DFT results

compound; case; functional; remark; lower bound on log10 of the ratio of uptake rates, Mo(110) to Ta₂O₅, at 400 °C; upper bound of log_10(r_Mo(110)/r_Ta₂O₅), r = uptake rate, at 400 °C
bare Mo(110) versus amorphous Ta2O5 with 4.7 OH per nm²; "initial uptake of MoO2Cl2 after the inhibitor ethanol (100 Pa; a layer with a one-molecule gap in each cell wherever it stays), precursor at 10 Pa"; transition-state theory on optB88-vdW//r2SCAN+rVV10 (no better than guessing on published processes); "r2SCAN+rVV10 missed its lab check on sticking probabilities; first steps on ideal surfaces, not a film's selectivity; one patch of a glass that a learned potential made; the limits are for a further step that takes 1 s or no time; the slab has a lower form; this approach missed its lab check on selectivity; uptake on Mo(110) is rough; uptake on Ta2O5 is rough"; 0.1; 1.2